Task: estimate the r²SCAN result for the BaAl2Si2 (001) surface (#139).
Answer: WF 1.58 eV

Task: estimate the r²SCAN result for the LiPt3B (10-10) surface (#189).
Answer: WF 4.18 eV

Task: estimate the PBE result for the BaAgAs (10-12) surface (#194).
Answer: WF 3.14 eV

Task: estimate the r2SCAN+rVV10 result for the CsSrPd3Sb3 (001) surface (#12).
Answer: WF 1.64 eV

Task: estimate the PBE result for the BaTh2N3 (0001) surface (#164).
Answer: WF 2.50 eV

Task: estimate the PBE result for the SrBeSi (10-12) surface (#194).
Answer: WF 3.20 eV

Task: estimate the r²SCAN result for the (001) surface of HfGeS (P4/nmm).
Answer: WF 4.56 eV

Q: What does r²SCAN give for the La2ON (10-14) surface (#166)?
A: The WF is 2.07 eV.